Computed values

PBE0-D3(BJ) gives the gas-phase reaction YCp3(NMe3) → YCp3 + NMe3 an interatomic distance from yttrium to the nitrogen atom of the leaving ligand in the reactant of 2.731 Å, a Σ(Wiberg-Mayer bond orders) to the leaving ligand of 0.27, a relaxed force constant of the cleaved bond, before cleavage of 32 N/m, an atoms-in-molecules (AIM) charge on the leaving ligand in the reactant of 0.03 e and a De to unrelaxed fragments of 97 kJ/mol.

PBE0-D3(BJ) predicts that the gas-phase reaction YCl3(NH2Me) → YCl3 + MeNH2 has an interatomic distance from yttrium to the nitrogen atom of the leaving ligand in the reactant of 2.404 Å, a Σ(Wiberg-Mayer bond orders) to the leaving ligand of 0.42, a relaxed force constant of the cleaved bond, before cleavage of 99 N/m, an atoms-in-molecules (AIM) charge on the leaving ligand in the reactant of 0.09 e and a De to unrelaxed fragments of 166 kJ/mol.